DFT results

crystal  case  measured  functional  computed smallest valence-to-conduction band gap at the same k-point [eV]
NaCl-type magnesium selenide  -0.75% uniaxial strain along [111]  unstrained MgSe (zinc blende, F-43m): band gap = 4.05 eV (300 K)  PBE0-1/3  4.774